[derived from perturbation theory for the dielectric response (r2SCAN)] triclinic InGaS₂ in No. 2: in-plane optical anisotropy Δn = 0.354